Calculated properties

1. gas-phase dissociative electron attachment e⁻ + Ta(NMe2)2 → Ta(NMe2)⁻ + NMe2: r2SCAN-D4//ωB97X-D3(BJ) (remark: not checked against measurements) thermochemical onset at 0 K 3.48 eV